{"compound": "trigonal ScSb5Te9", "space_group": "P3m1", "method": "rVV10", "E_f [eV atom⁻¹]": -0.29}
{"compound": "MgHgSeTe", "space_group": "Pmm2", "method": "PET-MAD-S 1.6 (machine-learned potential)", "E_f [eV atom⁻¹]": -0.73}
{"compound": "orthorhombic intermetallic Mn3Co2PtNi2", "space_group": "Fmm2", "method": "hybrid DFT (HSE06)", "remark": "doubtful: it includes the strain energy of another functional's geometry", "E_f [eV atom⁻¹]": -0.04}
{"compound": "orthorhombic barium calcium hafnium oxide BaCaHf2O6", "space_group": "Pmm2", "method": "SevenNet-l3i5 (machine-learned potential)", "E_f [eV atom⁻¹]": -3.33}
{"compound": "monoclinic silver nickel oxide AgNiO2", "space_group": "C2/c", "method": "AM05", "remark": "doubtful: it includes the strain energy of another functional's geometry", "E_f [eV atom⁻¹]": -0.55}
{"compound": "triclinic Mg2Si2SbPAs2", "space_group": "P1", "method": "SevenNet-0 (machine-learned potential)", "E_f [eV atom⁻¹]": -0.28}
{"compound": "CaBNO5", "space_group": "P3121", "method": "DFT (PBEsol)", "E_f [eV atom⁻¹]": -1.70}
{"compound": "YSc2Si4", "space_group": "Immm", "method": "hybrid DFT (HSE06)", "E_f [eV atom⁻¹]": -0.79}
{"compound": "C16H14IN3Te2", "space_group": "P1", "method": "r2SCAN+rVV10", "remark": "doubtful: the cell isn't fully relaxed", "E_f [eV atom⁻¹]": 0.07}
{"compound": "hexagonal silver indium tin antimonide Ag6In2SnSb", "space_group": "P-6m2", "method": "DFT (r2SCAN)", "E_f [eV atom⁻¹]": 0.10}
{"compound": "orthorhombic Zn2Cd2S2SeTe", "space_group": "Amm2", "method": "PET-OMat-S (machine-learned potential)", "E_f [eV atom⁻¹]": -0.60}
{"compound": "Au5PbGe", "space_group": "P4/mmm", "method": "hybrid DFT (HSE06)", "E_f [eV atom⁻¹]": 0.06}
{"compound": "Y6MoO12", "space_group": "R-3", "method": "DFT (r2SCAN)", "E_f [eV atom⁻¹]": -3.62}
{"compound": "tetragonal yttrium scandium rhodium telluride YScRh2Te2", "space_group": "P-4m2", "method": "DFT (PBEsol)", "E_f [eV atom⁻¹]": -1.11}
{"compound": "trigonal hafnium titanium carbide HfTi2C2", "space_group": "P3m1", "method": "r2SCAN-L", "remark": "doubtful: it includes the strain energy of another functional's geometry", "E_f [eV atom⁻¹]": -0.79}
{"compound": "In3Ga2P4As", "space_group": "I-4m2", "method": "PET-OMAD-S+D3(BJ) (machine-learned potential)", "E_f [eV atom⁻¹]": -0.21}